Computed values

| Crystal | Symmetry | System | Theory | Remark | Result |
|---|---|---|---|---|---|
| CoSnH3 | Cmcm | +3% uniaxial strain along [001], other dimensions held | DFT-LDA | - | density of states within about 0.2 eV of the Fermi level 0.347 states/eV per atom; energy relative to the unstrained cell 3.267 meV/atom; uniaxial stress, positive in tension 3.439 GPa |
| InNa | Pmmn, No. 59 | - | PW91 | - | density of states within about 0.2 eV of the Fermi level 0.396 states/eV per atom |
| MoP₂V | P3m1, No. 156 | - | DFT (r2SCAN) | - | density of states within about 0.2 eV of the Fermi level 0.525 states/eV per atom |
| CdHfO2Se | P4/mmm | - | DFT (PBE) | - | density of states within about 0.2 eV of the Fermi level 0.225 states/eV per atom |
| Al₄Cu₂NiPt | Pmmm, No. 47 | biaxial ε∥ = -1%, (001) plane | r2SCAN+rVV10 | - | density of states within about 0.2 eV of the Fermi level 0.230 states/eV per atom |
| B2 BeNi | - | biaxial ε∥ = +1.6%, (001) plane | DFT (PBEsol) | - | density of states within about 0.2 eV of the Fermi level 0.444 states/eV per atom; mean Fermi velocity 4.921 10⁵ m/s; energy relative to the unstrained cell 2.344 meV/atom; mean in-plane stress, positive in tension 3.770 GPa |
| Y4IrCuZn2 | R-3m | - | DFT (r2SCAN) | - | density of states within about 0.2 eV of the Fermi level 0.485 states/eV per atom |
| CSi₂ | P-3m1, No. 164 | uniaxial [11-20] strain of -0.75% | GFN1-xTB (tight binding) | doubtful: it relaxed to a cell whose proportions differ from the given one's by over 8% | density of states within about 0.2 eV of the Fermi level 0.167 states/eV per atom; energy relative to the unstrained cell 0.532 meV/atom; uniaxial stress, positive in tension -1.351 GPa |
| MoReS4 | Pm | -0.5% uniaxial strain along [100] | DFT-LDA | - | density of states within about 0.2 eV of the Fermi level 0.509 states/eV per atom |
| bismuth-V | - | - | DFT (PBEsol) | - | density of states within about 0.2 eV of the Fermi level 0.644 states/eV per atom; mean Fermi velocity 13.72 10⁵ m/s; energy relative to the C2/m structure 59.21 meV/atom |
| Mo₄W₃ | R-3m, No. 166 | - | DFT (PBEsol) | - | density of states within about 0.2 eV of the Fermi level 0.779 states/eV per atom |
| Se₄SnZr | P-4m2, No. 115 | - | DFT (PBE) | - | density of states within about 0.2 eV of the Fermi level 0.196 states/eV per atom; elastic constant C11 72.62 GPa; elastic constant C12 83.54 GPa; elastic constant C13 32.57 GPa; elastic constant C33 65.31 GPa; elastic constant C44 -12.48 GPa |
| Co₃FeNi₃Ru | P-4m2, No. 115 | - | DFT (PBE) | - | density of states within about 0.2 eV of the Fermi level 1.181 states/eV per atom; spin polarisation near the Fermi level -17.76 %; largest spin moment on one atom 2.742 μB |
| Ag₂Al₂Au₃Cu₂ | P3m1, No. 156 | 1.5 GPa | DFT-LDA | - | density of states within about 0.2 eV of the Fermi level 0.272 states/eV per atom |
| vanadium aluminum carbide MAX phase | P6₃/mmc, No. 194 | uniaxial [11-20] strain of +2.4% | DFT-LDA | - | density of states within about 0.2 eV of the Fermi level 0.547 states/eV per atom; energy relative to the unstrained cell 6.383 meV/atom; uniaxial stress, positive in tension 7.436 GPa |
| rocksalt silver fluoride | - | biaxial ε∥ = +0.5%, (110) plane | DFT (PBE) | doubtful | density of states within about 0.2 eV of the Fermi level 0.182 states/eV per atom |